Computed values

One H2O molecule in hydrogenated amorphous silicon carbonitride (SiCN:H) with 39% H (modelled as Si36N22C28H54) (at one cell's lowest site, centred 2.33 Å from the nearest atom of the undisturbed glass, closest contact H to N 1.98 Å, at rest) was studied in r²SCAN+rVV10 (remark: the glass is a bond-switching model; for the intact gas, which may also react with the glass), where its guest harm. vib. freq. (7th highest, glass fixed) equals 150 cm⁻¹, its guest harm. vib. freq. (8th highest, glass fixed) equals 120 cm⁻¹ and its guest harm. vib. freq. (9th highest, glass fixed) equals 100 cm⁻¹.
the gas-phase reaction Ca(iPr-amd)2 + H2O → Ca(OH)(iPr-amd) + HiPr-amd (iPr-amd: N,N'-diisopropylacetamidinato) was studied in ωB97M-V//PBE0-D3(BJ) (remark: not checked against measurements), where its heat of reaction at 298 K (ΔH, negative if exothermic) equals 39.1 kJ mol⁻¹, its ΔrG (298 K, 1 bar) equals 23 kJ mol⁻¹, its ΔrG (500 K, 1 bar) equals 11 kJ mol⁻¹ and its ΔrG (700 K, 1 bar) equals -1 kJ mol⁻¹.
The etch step *Ti + *OH + HCl(g) → *Ti-Cl + H2O(g) (HCl turning OH into H2O, with its Cl going to Ti; once the site has reacted with 1 HCl) on bare tetragonal SrTiO3(001), TiO2-ended (1.21 nm² cell) was studied in RPBE//r²SCAN+rVV10 (remark: not checked against measurements), where its ΔE_ads before reaction (negative if bound) equals -0.31 eV, its ΔE (separated reactants → separated products) equals -0.01 eV, its energy of reaction at the most favorable site found, from isolated reactants to desorbed products equals 0.02 eV and its reaction energy before product desorption, relative to the separated reactants equals -0.41 eV.
Within DFT (r2SCAN), an O atom (bonded to 2 In and 1 Ga; 3.21 Å from the defect) at an O vacancy holding one H (charge +1; as H on metal; the missing O was bonded to 3 In; nearest metals In at 2.0 Å, In at 2.2 Å, In at 2.5 Å, Ga at 3.4 Å and In at 3.4 Å) in amorphous In-Ga oxide (In:Ga = 1:1) (remark: such values missed their lab check; a learned potential made the glass) is found to have an oxygen-17 quadrupolar coupling C_Q of 3.44 MHz and a η (EFG) of 0.74.
An ordered monolayer of the thiol C10H5F17S (R-SH → RS* + H*, R = 1H,1H,2H,2H-perfluorodecyl, H* on a surface anion) on clean (-111) surface of monoclinic HfO2 (2.29 molecules/nm², 1 per cell) was studied in rev-vdW-DF2 (remark: this kind of calculation missed its lab check; such changes were mostly too negative), where its work function change upon coating (vacuum level shift, no band bending) equals -0.40 eV.
Within r²SCAN + Landauer transport, substitutional Mn on Al sites at the θ-CuAl2 (112)[1-10] symmetric tilt boundary (solute coverage 1.21 atoms/nm²) (remark: this method missed its lab check on pure metals' clean boundaries; may include another fault beside the boundary; a lower structure may exist; what a magnetic solute adds depends strongly on the functional; may not be converged) is found to have a RA_↑ of 1.24 fΩ m² and a spin-resolved specific resistance (spin down) of 1.44 fΩ m².
Within rev-vdW-DF2//r²SCAN+rVV10, the reaction O-H* + MoO2Cl2 → O-MoO2Cl* + HCl at a full inhibitor layer of bis(dimethylamino)dimethylsilane (bound by SiMe2(NMe2)2 + H* → SiC4H12N* + C2H7N; 2.0 per nm²), less one molecule per cell, on amorphous TiO2 with 4.1 OH per nm² (1.46 nm² cell) (remark: not checked against measurements; one patch of a glass that a learned potential made) is found to have an apparent barrier (transition state vs. separated reactants) of -0.06 eV, a ΔE‡ (from the adsorbed state) of 0.77 eV, an ETS(inhibited) − ETS(uninhibited), each at its best site of 0.56 eV, a final-state energy with products adsorbed, relative to reactants at infinite separation of -0.62 eV and a reaction energy between isolated reactants and isolated products of -0.26 eV.
Within LAK + Boltzmann transport with a constant relaxation time, BaZn5 in Cmcm (r2SCAN structure, axes c < b < a) (remark: the same calculation in r2SCAN missed its lab check on Hall coefficients for a constant mean free path) is found to have an ordinary low-field Hall coefficient RH for B ∥ a at 295 K (negative for electrons) of 5.23 ×10⁻¹⁰ m³/C, an ordinary low-field Hall coefficient RH for B ∥ b at 295 K (negative for electrons) of 1.87 ×10⁻¹⁰ m³/C, an ordinary weak-field Hall coefficient at 295 K with the field along the c axis (negative for electron-like carriers) of -2.94 ×10⁻¹⁰ m³/C and an ordinary ⟨RH⟩ (295 K, B → 0, orientation average) of 1.39 ×10⁻¹⁰ m³/C.
An O atom (bonded to 3 Ga; 2.58 Å from the defect) at an O vacancy (charge +2; the missing O was bonded to 1 Ga and 3 Zn; nearest metals Ga at 2.3 Å, Zn at 2.6 Å, Zn at 3.1 Å, Zn at 3.5 Å and Ga at 3.6 Å) in low-density a-InGaZnO4 (ρ = 5.53 g/cm³) was studied in HSE06 on r²SCAN geometries (remark: such values missed their lab check; a learned potential made the glass), where its oxygen-17 quadrupolar coupling C_Q equals 5.49 MHz.
Within rev-vdW-DF2, W(CO)6 adsorbed on the bare (110) facet of W (0.88 intact molecules per nm²) (remark: partly dissociated, with a bond stretched by over 18%; at best metastable, as a reacted form is lower in r2SCAN+rVV10) is found to have a shortest interfacial W–W bond (adsorbate–surface) of 2.72 Å.
a 5-atom Ir cluster on bare β-Si3N4(0001) (unreacted on the surface) was studied in r²SCAN+rVV10 (remark: this method missed its lab check; the surface is metastable, as it has a lower form; the flat form isn't level), where its energy of the heaped or upright form less the flat-lying form equals 0.11 eV.
Within optB88-vdW//r²SCAN+rVV10, the reaction O-H* + Ru(EtCp)(NC4H4) → O-Ru(EtCp)* + pyrrole (Ru(EtCp)(NC4H4) = (ethylcyclopentadienyl)(pyrrolyl)ruthenium) on TiN(111) capped by 1 ML O in the next-layer N positions, with one in three O bearing H (0.93 nm² supercell) (remark: not checked against measurements) is found to have a reaction energy between isolated reactants and isolated products of -0.30 eV.